Simulation summary

When bulk Si (diamond structure, Fd-3m) is measured, the band gap is 1.12 eV. HSE06@PBE gives a (001)-oriented diamond cubic Si surface (H-capped slab of thickness 8.2 Å) a theoretical VBM–CBM gap of 2.1 eV.